First-principles data

Q: What does GW (G₀W₀@LDA) give for cubic diamond (C)?
A: The calculated VBM–CBM gap is 5.68 eV.
Experiment gives it a band gap of 5.4 eV (diamond, 300 K).

Q: What does LDA give for LaOBiSe$_2$ in #129?
A: The E$_{form}$ is -1.83 eV per atom.

Q: What does PET-OMat-S+D3(BJ) (machine-learned potential) give for InGa$_2$Al$_3$Sb$_6$ in #6?
A: The B$_0$ is 50 GPa.

Task: estimate the PBEsol result for Ga$_2$CO in #187.
Answer: E$_{form}$ -0.41 eV per atom

Task: estimate the PBE+U result for RbCr$_2$F$_7$ in #10.
Answer: magnetization M 0.00 μB per atom

Task: estimate the LDA result for LuScAlN$_3$ in #44.
Answer: calculated VBM–CBM gap 0.21 eV

Q: What does LDA give for La$_3$YFe$_4$O$_{12}$ in #229 (remark: doubtful: it includes the strain energy of another functional's geometry)?
A: The E$_{form}$ is -2.75 eV per atom.

Q: What does PBE give for ScMoN$_3$ in #99?
A: The ρ is 4.515 g/cc, the average distance from each atom to its closest neighbor is 1.926 Å, the lattice parameter a is 3.752 Å, the cell length c is 4.778 Å and the average distance from the Sc site to its 4 nearest neighbors is 2.141 Å.

Task: estimate the PBEsol result for Al$_3$SbAs$_2$ in #156.
Answer: average volume per atom 25.0 Å^3/atom

Task: estimate the PBE result for Mn3CoSi4 in R3.
Answer: E$_{form}$ -0.49 eV per atom

Task: estimate the PET-OMat-S (machine-learned potential) result for ilmenite AgBiO$_3$ (+1.2% [0001] uniaxial strain).
Answer: total energy per atom referenced to zero strain 0.388 meV atom⁻¹ and uniaxial stress σ (positive in tension) 0.664 GPa

Task: estimate the MACE-MPA-0+D3(BJ) (machine-learned potential) result for ordered MoS$_{1.5}$Se$_{0.5}$ in #187.
Answer: average volume per atom 18.4 Å^3/atom

Q: What does PBE give for WMo7N8 in P2/m?
A: The electronic density of states near the Fermi level (within about 0.4 eV) is 0.410 states/eV per atom.

Task: estimate the PET-OMat-S (machine-learned potential) result for IrPtPd$_2$Si$_4$ in #6.
Answer: B$_0$ 166 GPa

Q: What does PBEsol give for ordered PbTe$_{0.5}$Se$_{0.25}$S$_{0.25}$ in #8?
A: The ρ is 8.442 g/cc, the average distance from each atom to its closest neighbor is 2.967 Å, the lattice parameter a is 10.96 Å, the unit cell dimension b is 7.606 Å, the cell length c is 7.799 Å and the lattice parameter β (conventional cell) is 133.7 °.

Q: What does PBEsol give for ZnHgSeTe in Pmm2 (+3% biaxial strain in the (001) plane)?
A: The total energy per atom referenced to zero strain is 7.408 meV atom⁻¹ and the average in-plane normal stress (+ tensile, − compressive) is 1.445 GPa.